Simulation summary

Task: estimate the MACE-MPA-0 (machine-learned potential) result for InGaAl2N4 (Amm2) (-1.5% biaxial strain in the (001) plane, other dimensions held).
Answer: E_strain 6.498 meV/atom and mean biaxial stress (tension positive) -5.849 GPa

Q: What does SevenNet-l3i5 (machine-learned potential) give for MgScCu4 (F-43m) (+2% uniaxial strain along [111])?
A: The E_strain is 2.066 meV/atom and the stress along the uniaxial loading direction (positive for tension) is 2.247 GPa.

Q: What does GFN1-xTB (tight binding) give for GaAl2PAs2 (P3m1, No. 156) (ε_biax = +2.4% in the (0001) plane, all other strains zero)?
A: The E_strain is 11.38 meV/atom and the mean biaxial stress (tension positive) is 3.265 GPa.

Task: estimate the MACE-MPA-0 (machine-learned potential) result for magnesium carbodiimide (R-3m, No. 166) (ε_biax = +2% in the (0001) plane, all other strains zero).
Answer: E_strain 6.655 meV/atom and mean biaxial stress (tension positive) 4.416 GPa

Q: What does SevenNet-0 (machine-learned potential) give for MnP-type PtGe (Pnma) (-0.75% biaxial strain in the (100) plane)?
A: The E_strain is 0.500 meV/atom and the mean biaxial stress (tension positive) is -0.649 GPa.

Q: What does AM05 give for AgInGeSe4 (I-4, No. 82) (+1.5% [001] uniaxial strain, lateral dimensions fixed)?
A: The E_strain is 0.724 meV/atom and the stress along the uniaxial loading direction (positive for tension) is 0.613 GPa.

Q: What does PET-MAD-S 1.6 (machine-learned potential) give for cubic Laves phase TiCo2 (under +3.6% shear between [001] and [110])?
A: The E_strain is 5.434 meV/atom and the shear component of the stress tensor is 4.080 GPa.

Task: estimate the HSE result for InGa2BSb4 (Pm, No. 6) ((001) biaxial strain, ε = +3%).
Answer: E_strain 17.59 meV/atom and mean biaxial stress (tension positive) 3.244 GPa

Q: What does optB88-vdW give for CdHgS2 (I-42d, No. 122) ((100) biaxial strain, ε = +1.5%)?
A: The E_strain is 1.230 meV/atom and the mean biaxial stress (tension positive) is 0.493 GPa.

Q: What does CHGNet 0.3.0 (machine-learned potential) give for LiSrP (P-6m2, No. 187) ((11-20) biaxial strain, ε = +2.4%)?
A: The E_strain is 4.571 meV/atom and the mean biaxial stress (tension positive) is 1.252 GPa.

Task: estimate the rVV10+SOC result for Ga3AlP2Sb2 (Cmm2, No. 35) (uniaxial strain ∥ [001]: +1.5%).
Answer: E_strain 1.224 meV/atom and stress along the uniaxial loading direction (positive for tension) 1.037 GPa

Q: What does r²SCAN give for InAl4N2P3 (R3m) (+3% biaxial strain in the (10-10) plane)?
A: The E_strain is 19.30 meV/atom and the mean biaxial stress (tension positive) is 5.811 GPa.

Q: What does SG4 give for BaMg2Cu2 (I4/mmm) (+1.5% uniaxial strain along [001]) (remark: doubtful)?
A: The E_strain is 0.460 meV/atom.

Task: estimate the PET-OMat-S+D3(BJ) (machine-learned potential) result for germanium ditelluride (Fdd2, No. 43) ((001) biaxial strain, ε = +1.5%).
Answer: E_strain 1.513 meV/atom and mean biaxial stress (tension positive) 0.446 GPa

Q: What does GGA-PBEsol give for calcium metaniobate (C2/m, No. 12) ((001) biaxial strain, ε = +0.5%)?
A: The E_strain is 0.456 meV/atom and the mean biaxial stress (tension positive) is 1.072 GPa.

Q: What does r2SCAN+SOC give for Y2PdAg (P4/mmm) (-1% biaxial strain in the (110) plane)?
A: The E_strain is 1.676 meV/atom and the mean biaxial stress (tension positive) is -1.213 GPa.

Task: estimate the r2SCAN+D3(BJ) result for AlSCl (P3m1, No. 156) (uniaxial strain ∥ [1-100]: +1%).
Answer: E_strain 0.616 meV/atom and stress along the uniaxial loading direction (positive for tension) 0.851 GPa

Q: What does r²SCAN give for chalcopyrite BeSiN2 (I-42d) (+1% biaxial strain in the (110) plane)?
A: The E_strain is 2.820 meV/atom and the mean biaxial stress (tension positive) is 5.710 GPa.

Task: estimate the Stillinger-Weber (force field) result for Cd4SSeTe2 (R3m, No. 160) ((0001) biaxial strain, ε = -1%).
Answer: E_strain 1.731 meV/atom and mean biaxial stress (tension positive) -0.932 GPa

Task: estimate the GGA-PBEsol result for SrSn4Se5 (Immm) (-3% uniaxial strain along [010], other dimensions held).
Answer: E_strain 11.86 meV/atom and stress along the uniaxial loading direction (positive for tension) -4.891 GPa

Q: What does DFT-LDA give for alpha-silver gallate (uniaxial strain ∥ [0001]: -2%)?
A: The E_strain is 6.375 meV/atom and the stress along the uniaxial loading direction (positive for tension) is -8.710 GPa.

Task: estimate the r²SCAN result for SiGe (Fmmm, No. 69) ((001) biaxial strain, ε = -0.5%).
Answer: E_strain 0.613 meV/atom and mean biaxial stress (tension positive) -0.791 GPa

Q: What does DFT-LDA give for beta-gallium monosulfide (P6_3/mmc, No. 194) (-2.25% [0001] uniaxial strain, lateral dimensions fixed)?
A: The E_strain is 1.631 meV/atom and the stress along the uniaxial loading direction (positive for tension) is -0.896 GPa.

Q: What does EAM (force field) give for TiCu3 (Pmmn, No. 59) (uniaxial strain ∥ [010]: -2%)?
A: The E_strain is 0.357 meV/atom and the stress along the uniaxial loading direction (positive for tension) is -0.635 GPa.

Task: estimate the GGA-PBEsol result for monoclinic copper germanium sulphide ((010) biaxial strain, ε = +1.5%).
Answer: E_strain 3.824 meV/atom and mean biaxial stress (tension positive) 2.247 GPa

Q: What does DFT-LDA give for MoN2 (P-6m2) (+1.5% biaxial strain in the (0001) plane)?
A: The E_strain is 8.336 meV/atom and the mean biaxial stress (tension positive) is 9.809 GPa.

Task: estimate the PET-OMat-S (machine-learned potential) result for MoPt2 (Immm, No. 71) ((100) biaxial strain, ε = -0.8%).
Answer: E_strain 2.997 meV/atom and mean biaxial stress (tension positive) -3.958 GPa

Task: estimate the GGA-PBEsol result for ScAuO2 (R-3m, No. 166) (ε_biax = +3% in the (0001) plane, all other strains zero).
Answer: E_strain 19.70 meV/atom and mean biaxial stress (tension positive) 7.505 GPa

Q: What does GGA-PBEsol give for GeO2 (Ima2) (+2% uniaxial strain along [100], other dimensions held)?
A: The E_strain is 2.564 meV/atom and the stress along the uniaxial loading direction (positive for tension) is 2.162 GPa.

Task: estimate the GGA-PBEsol result for hexagonal diamond elemental silicon ((10-10) biaxial strain, ε = +1.5%).
Answer: E_strain 5.767 meV/atom and mean biaxial stress (tension positive) 3.068 GPa

Task: estimate the r2SCAN+D3(BJ)-ATM+SOC result for Ag3TaSSe3 (R3m) (-0.75% biaxial strain in the (0001) plane).
Answer: E_strain 0.276 meV/atom and mean biaxial stress (tension positive) -0.206 GPa

Q: What does PET-MAD-S 1.6 (machine-learned potential) give for GeSi3 (P-6m2) (-1% biaxial strain in the (0001) plane)?
A: The E_strain is 2.649 meV/atom and the mean biaxial stress (tension positive) is -2.089 GPa.